Simulation summary

When the reaction Mo(CO)6 → Mo(CO)6* (between the inhibitors) at a full inhibitor layer of 2,2,6,6-tetramethyl-3,5-heptanedione (enol) (bound by Hthd → C11H19O2* + ½ H2; 1.3 per nm²) on bare Mo(110) (1.54 nm² cell, gas at 10 Pa) is calculated with transition-state theory on optB88-vdW//r²SCAN+rVV10 (remark: not checked against measurements; from a constrained structure, not a true saddle; the top may be a constrained point on the way into the layer; with estimated vibrations), the log10(r_net / s⁻¹) per site at 150 °C, competing reactions neglected is 3.0, the log10(r_net / s⁻¹) per site at 250 °C, competing reactions neglected is 1.8 and the log10(r_net / s⁻¹) per site at 350 °C, competing reactions neglected is 1.0. When the reaction [C6H5N]H* + Hf(NMe2)4 → [C6H5N]Hf(NMe2)3* + HNMe2 (Hf(NMe2)4 = tetrakis(dimethylamido)hafnium) at a full inhibitor layer of aniline (bound by aniline → C6H6N* + ½ H2; 2.7 per nm²), less one molecule per cell, on clean (110) surface of tungsten (at a gas pressure of 10 Pa, in a 1.48 nm² simulation cell) is calculated with transition-state theory on r²SCAN+rVV10 (remark: not checked against measurements; with estimated vibrations), the log10(r_net / s⁻¹) per site at 150 °C, competing reactions neglected is 0.2, the log10(r_net / s⁻¹) per site at 250 °C, competing reactions neglected is -1.1 and the log10(r_net / s⁻¹) per site at 350 °C, competing reactions neglected is -2.0. We ran transition-state theory on r²SCAN+rVV10 on the reaction Hf(OtBu)4 → Hf(OtBu)3* + OtBu* (with one of the surface's OH pulled off it and onto the Hf in the product's settled form; Hf(OtBu)4 = tetrakis(tert-butoxo)hafnium) on amorphous InGaZnO4 with 6.9 OH per nm² (2.33 nm² cell, gas at 10 Pa) (remark: this method missed its lab check on sticking probabilities; a lower path may exist; includes a rearrangement of the surface; one patch of a glass that a learned potential made; the adsorbed molecule has a nearly broken bond; the product can fall back, so it assumes a further step that takes 1 s; the slab has a lower form; with estimated vibrations) and found that its log10(r_net / s⁻¹) per site at 150 °C, competing reactions neglected is -11.9, its log10(r_net / s⁻¹) per site at 250 °C, competing reactions neglected is -9.9, its log10(r_net / s⁻¹) per site at 350 °C, competing reactions neglected is -8.5 and its log10(r_net / s⁻¹) per site at 450 °C, competing reactions neglected is -7.8. When the reaction O-[C4H12NSi]* + MoCl5 → O-MoCl4* + [C4H12NSi]Cl at a full inhibitor layer of bis(dimethylamino)dimethylsilane (bound by SiMe2(NMe2)2 + H* → SiC4H12N* + C2H7N; 2.0 per nm²) on a-MoO3 with 4.1 OH/nm² (Mo native oxide model) (at a gas pressure of 10 Pa, in a 1.46 nm² simulation cell) is calculated with transition-state theory on optB88-vdW//r²SCAN+rVV10 (remark: not checked against measurements; a structure isn't fully relaxed; one patch of a glass that a learned potential made; with estimated vibrations), the log10(r_net / s⁻¹) per site at 250 °C, competing reactions neglected is -1.1, the log10(r_net / s⁻¹) per site at 400 °C, competing reactions neglected is -1.1 and the log10(r_net / s⁻¹) per site at 550 °C, competing reactions neglected is -1.1. When the reaction RuO4 → RuO3* + O* at a full inhibitor layer of butyl(dimethylamino)dimethylsilane (bound by SiMe2(nBu)(NMe2) → SiC8H20N* + ½ H2; 1.3 per nm²) on bare Cu(111) (1.48 nm² cell, gas at 10 Pa) is calculated with transition-state theory on optB88-vdW//r²SCAN+rVV10 (remark: not checked against measurements; the product can fall back, so it assumes a further step that takes 1 s; with estimated vibrations), the log10(r_net / s⁻¹) per site at 150 °C, competing reactions neglected is -13.1, the log10(r_net / s⁻¹) per site at 250 °C, competing reactions neglected is -10.5 and the log10(r_net / s⁻¹) per site at 350 °C, competing reactions neglected is -8.7. We ran transition-state theory on rev-vdW-DF2//r²SCAN+rVV10 on the reaction Hf(NEtMe)4 → Hf(NEtMe)3* + NEtMe* (Hf(NEtMe)4 = tetrakis(ethylmethylamido)hafnium) on a-Al2O3 with 7.2 F/nm² (at a gas pressure of 10 Pa, in a 2.22 nm² simulation cell) (remark: this method missed its lab check on sticking probabilities; includes a rearrangement of the surface; one patch of a glass that a learned potential made; the slab has a lower form) and found that its log10(r_net / s⁻¹) per site at 150 °C, competing reactions neglected is 2.8, its log10(r_net / s⁻¹) per site at 250 °C, competing reactions neglected is 4.0, its log10(r_net / s⁻¹) per site at 350 °C, competing reactions neglected is 4.0 and its log10(r_net / s⁻¹) per site at 450 °C, competing reactions neglected is 3.4. When the reaction CoCp2 → Co(C5H5)* + C5H5* (CoCp2 = bis(cyclopentadienyl)cobalt) at a full inhibitor layer of bis(dimethylamino)dimethylsilane (bound by SiMe2(NMe2)2 → SiC6H17N2* + ½ H2; 1.9 per nm²) on clean (0001) surface of ruthenium (at a gas pressure of 10 Pa, in a 1.57 nm² simulation cell) is calculated with transition-state theory on r²SCAN+rVV10 (remark: not checked against measurements; from a constrained structure, not a true saddle; the inhibitors move aside, over an unknown barrier; the product can fall back, so it assumes a further step that takes 1 s; with estimated vibrations), the log10(r_net / s⁻¹) per site at 150 °C, competing reactions neglected is -12.3, the log10(r_net / s⁻¹) per site at 250 °C, competing reactions neglected is -12.8 and the log10(r_net / s⁻¹) per site at 350 °C, competing reactions neglected is -13.1. We ran transition-state theory on rev-vdW-DF2//r²SCAN+rVV10 on the reaction C8H11O3Si* + H2O → C8H12O3Si + OH* at a full inhibitor layer of trimethoxy(phenyl)silane (bound by SiPh(OMe)3 + H* → SiC8H11O2* + CH4O; 2.5 per nm²) on amorphous HfO2 film surface with an areal OH density of 6.7/nm² (at a gas pressure of 10 Pa, in a 1.19 nm² simulation cell) (remark: r2SCAN+rVV10 missed its lab check on layers' densities and losses; a higher saddle may lie on the way; an unconfirmed saddle; one patch of a glass that a learned potential made; the loss may only thin the layer; with estimated vibrations) and found that its log10(r_net / s⁻¹) per site at 150 °C, competing reactions neglected is -5.0, its log10(r_net / s⁻¹) per site at 250 °C, competing reactions neglected is -3.9, its log10(r_net / s⁻¹) per site at 350 °C, competing reactions neglected is -3.1 and its log10(r_net / s⁻¹) per site at 450 °C, competing reactions neglected is -2.5. We ran transition-state theory on optB88-vdW//r²SCAN+rVV10 on the reaction C2H5S* → C2H4 + SH* at a full inhibitor layer of diethyl disulfide (bound by Et2S2 → 2 C2H5S*; 2.8 per nm²) on bare TiN(100) (1.78 nm² cell) (remark: r2SCAN+rVV10 missed its lab check on layers' densities and losses; a lower path may exist; the loss may only thin the layer; with estimated vibrations) and found that its log10(r_net / s⁻¹) per site at 150 °C, competing reactions neglected is -7.5, its log10(r_net / s⁻¹) per site at 250 °C, competing reactions neglected is -3.3, its log10(r_net / s⁻¹) per site at 350 °C, competing reactions neglected is -0.5 and its log10(r_net / s⁻¹) per site at 450 °C, competing reactions neglected is 1.6. When the reaction N-H* + Ru(EtCp)2 → N-Ru(EtCp)* + EtCpH (Ru(EtCp)2 = bis(ethylcyclopentadienyl)ruthenium) on β-Si3N4(0001) surface terminated with 6.0 Si-H and 6.0 NH groups per nm² (at a gas pressure of 10 Pa, in a 1.50 nm² simulation cell) is calculated with transition-state theory on optB88-vdW//r²SCAN+rVV10 (remark: r2SCAN+rVV10 missed its lab check on sticking probabilities; other bonds change too; with estimated vibrations), the log10(r_net / s⁻¹) per site at 150 °C, competing reactions neglected is -24.6, the log10(r_net / s⁻¹) per site at 250 °C, competing reactions neglected is -20.1, the log10(r_net / s⁻¹) per site at 350 °C, competing reactions neglected is -17.0 and the log10(r_net / s⁻¹) per site at 450 °C, competing reactions neglected is -14.7. We ran transition-state theory on r²SCAN+rVV10 on the reaction O-H* + RuO4 → O-RuO3(OH)* on hydroxylated rutile SnO2(110), with 4.7 terminal OH and 4.7 bridging OH per nm² (at a gas pressure of 10 Pa, in a 1.29 nm² simulation cell) (remark: this method missed its lab check on sticking probabilities; includes a surface proton's move; sensitive to the slab's thickness; the product can fall back, so it assumes a further step that takes 1 s; the product is barely a minimum) and found that its log10(r_net / s⁻¹) per site at 150 °C, competing reactions neglected is -19.9, its log10(r_net / s⁻¹) per site at 250 °C, competing reactions neglected is -18.6, its log10(r_net / s⁻¹) per site at 350 °C, competing reactions neglected is -17.6 and its log10(r_net / s⁻¹) per site at 450 °C, competing reactions neglected is -17.0. When the reaction O-H* + Ru(tmm)(CO)3 → O-Ru(CO)3(tmm·H)* (Ru(tmm)(CO)3 = tricarbonyl(trimethylenemethane)ruthenium) at a full inhibitor layer of 3-hexyne (bound by hexyne + H* → C6H11*; 2.7 per nm²), less one molecule per cell, on W native oxide, modeled as a-WO3 with 4.1 OH/nm² (at a gas pressure of 10 Pa, in a 1.46 nm² simulation cell) is calculated with transition-state theory on HSE06-D3(BJ)//r²SCAN+rVV10 (remark: not checked against measurements; one patch of a glass that a learned potential made; the product can fall back, so it assumes a further step that takes 1 s; with estimated vibrations), the log10(r_net / s⁻¹) per site at 150 °C, competing reactions neglected is -13.8, the log10(r_net / s⁻¹) per site at 250 °C, competing reactions neglected is -13.8 and the log10(r_net / s⁻¹) per site at 350 °C, competing reactions neglected is -13.8. We ran transition-state theory on r²SCAN+rVV10 on the reaction O-[C10H23Si]* + MoCl5 → O-MoCl4* + [C10H23Si]Cl at a full inhibitor layer of (dimethylamino)dimethyl(octyl)silane (bound by SiMe2(nOct)(NMe2) + H* → SiC10H23* + C2H7N; 2.8 per nm²) on amorphous SiO2 film surface with an areal OH density of 4.1/nm² (at a gas pressure of 10 Pa, in a 1.45 nm² simulation cell) (remark: not checked against measurements; one patch of a glass that a learned potential made; the slab has a lower form; with estimated vibrations) and found that its log10(r_net / s⁻¹) per site at 250 °C, competing reactions neglected is -16.5, its log10(r_net / s⁻¹) per site at 400 °C, competing reactions neglected is -13.0 and its log10(r_net / s⁻¹) per site at 550 °C, competing reactions neglected is -10.7. We ran transition-state theory on rev-vdW-DF2//r²SCAN+rVV10 on the reaction Hf(NMe2)4 → C8H23HfN4* + H* (by C-H scission; Hf(NMe2)4 = tetrakis(dimethylamido)hafnium) at a full inhibitor layer of acetic acid (bound by AcOH → C2H3O2* + ½ H2; 7.2 per nm²) on clean (111) surface of platinum (at a gas pressure of 10 Pa, in a 1.67 nm² simulation cell) (remark: not checked against measurements; a product has no bond to the surface, and might desorb; an inhibitor lifts off the surface, over an unknown barrier; an unconfirmed saddle; assumes that the H is carried off; includes a rearrangement of the surface; the inhibitors move aside, over an unknown barrier; with estimated vibrations) and found that its log10(r_net / s⁻¹) per site at 150 °C, competing reactions neglected is -10.5, its log10(r_net / s⁻¹) per site at 250 °C, competing reactions neglected is -9.7 and its log10(r_net / s⁻¹) per site at 350 °C, competing reactions neglected is -9.1. We ran transition-state theory on rev-vdW-DF2//r²SCAN+rVV10 on the reaction Hf(NEtMe)4 → C12H31HfN4* + H* (by C-H scission; Hf(NEtMe)4 = tetrakis(ethylmethylamido)hafnium) on clean (0001) surface of cobalt (at a gas pressure of 10 Pa, in a 1.47 nm² simulation cell) (remark: this method missed its lab check on sticking probabilities; assumes that the H is carried off; with estimated vibrations) and found that its log10(r_net / s⁻¹) per site at 150 °C, competing reactions neglected is 4.1, its log10(r_net / s⁻¹) per site at 250 °C, competing reactions neglected is 4.1, its log10(r_net / s⁻¹) per site at 350 °C, competing reactions neglected is 4.0 and its log10(r_net / s⁻¹) per site at 450 °C, competing reactions neglected is 4.0. We ran transition-state theory on optB88-vdW//r²SCAN+rVV10 on the reaction O-H* + RuCpEt(CO)2 → O-RuEt(CO)2* + CpH (RuCpEt(CO)2 = dicarbonyl(cyclopentadienyl)(ethyl)ruthenium) on wz-CoO(0001) with 5.7 bridging OH nm⁻², as a model of the native oxide on cobalt (at a gas pressure of 10 Pa, in a 1.40 nm² simulation cell) (remark: r2SCAN+rVV10 missed its lab check on sticking probabilities; this method nearly closes the oxide's gap) and found that its log10(r_net / s⁻¹) per site at 150 °C, competing reactions neglected is -4.6, its log10(r_net / s⁻¹) per site at 250 °C, competing reactions neglected is -4.1, its log10(r_net / s⁻¹) per site at 350 °C, competing reactions neglected is -3.8 and its log10(r_net / s⁻¹) per site at 450 °C, competing reactions neglected is -3.5.